Calculated properties

HSE06 predicts that vacancy-ordered double perovskite rubidium hexachloroplatinate ((001) biaxial strain, ε∥ = +1%, ε⊥ = 0) has a theoretical band gap of 3.30 eV.
PBEsol+DMFT predicts that HfMoSn₂S₈ in C2/m ((001)-plane biaxial strain: +0.8%) has a theoretical band gap of 0.00 eV.
r2SCAN gives plutonium dodecaboride in Fm-3m a theoretical band gap of 0.00 eV.
rSCAN predicts that HfTi₃Sn₂ in P-3m1 (P-3m1 site ordering, fraction of unlike pairs = 43%) has a theoretical band gap of 0.00 eV.
LDA predicts that FeTe₅ in Cmmm has a theoretical band gap of 0.00 eV.
PBEsol predicts that Na₄C₄P₃N in Amm2 has a theoretical band gap of 1.88 eV.
HSE06 gives PtS2F2 in C2/m a theoretical band gap of 0.00 eV.
vdW-DF3-opt2 gives In₄Al₂N₅Sb in P3m1 a theoretical band gap of 0.00 eV.